Simulation summary

compound, case, functional, remark, result
"H/Si(100)-(2×1) (1 ML, one H per dimer atom)", "surface Si atom (bonded to H and 2 Si, and to P of the adsorbate; level with the adsorbate-free surface's top heavy atom) beside reacted PCl3 (split into Cl2P (on Si) and Cl (on Si)), areal coverage of 0.85 per square nanometer", PBEsol ΔSCF on r2SCAN+rVV10 geometries, "its lab check passed, but had no case like this; other products may be lower", Si 2p3/2 core-electron binding energy (CEBE) from the adsorbate-free substrate's vacuum level on a scale anchored to one measured line 104.31 eV; Si 2p3/2 relative binding energy (substrate line set to zero) 0.32 eV
"dried amorphous SiO2, with strained, exposed Si and 1.4 free OH per nm²", "surface Si atom (bonded to 3 O, and to C of the adsorbate; 1.4 Å below the adsorbate-free surface's top heavy atom) beside reacted HfCp2Me2 (split into C11H13Hf (on O) and CH3 (on Si)), coverage 0.69 per nm²", r2SCAN ΔSCF on r2SCAN+rVV10 geometries, "its lab check passed, but had no case like this; one small patch, and a learned potential made the glass; the surface is metastable, as it has a lower form; other products may be lower", "Si 2p3/2 core-electron binding energy (CEBE) from the adsorbate-free substrate's vacuum level on a scale anchored to one measured line 108.42 eV; Si 2p3/2 relative binding energy (substrate line set to zero) -0.39 eV; Si 2p3/2 core-level shift excluding final-state screening, relative to the same line of the substrate -0.33 eV; ΔBE_final(Si 2p3/2) vs. substrate peak -0.06 eV"